According to GGA-PBEsol, a single Au adatom on Pt(111) under 1.5% of biaxial tension (remark: not checked against measurements) has a hopping diffusion barrier in the easiest direction of 0.236 eV. At the rev-vdW-DF2 level, a single P adatom on monolayer MoSe2 (remark: the same calculation in r2SCAN+rVV10 missed its lab check on barriers) shows a hopping diffusion barrier in the easiest direction of 0.355 eV. At the RPBE level, a single Co adatom on two layers of pseudomorphic Mo on Ru(0001) (remark: not checked against measurements; functionals disagree on its spin; the added element's arrangement is assumed) shows a hopping diffusion barrier in the easiest direction of 0.222 eV and a hopping diffusion barrier in the second easiest direction of 0.416 eV. At the r2SCAN+rVV10 level, a Cl adatom on W(211) (remark: this method missed its lab check on barriers; the program warned about an electronic state; the slab's magnetism may be an artefact) shows a hopping diffusion barrier in the easiest direction of 0.504 eV and a hopping diffusion barrier in the second easiest direction of 1.059 eV. At the r2SCAN+rVV10 level, a single Al adatom on Cu(111) under 3% of biaxial compression (remark: not checked against measurements) shows a hopping diffusion barrier in the easiest direction of 0.042 eV. According to RPBE, a S adatom on Al(100) (remark: the same calculation in r2SCAN+rVV10 missed its lab check on barriers) has a hopping diffusion barrier in the easiest direction of 0.195 eV. At the r2SCAN+rVV10 level, a Ni adatom on Hf(0001) (remark: this method missed its lab check on barriers; the program warned about an electronic state; the slab's magnetism may be an artefact) shows a hopping diffusion barrier in the easiest direction of 0.212 eV. According to HSE06//r2SCAN+rVV10, an isolated Au adatom on the bare MgO(100) surface (remark: the same calculation in r2SCAN+rVV10 missed its lab check on barriers) has a hopping diffusion barrier in the easiest direction of 0.317 eV.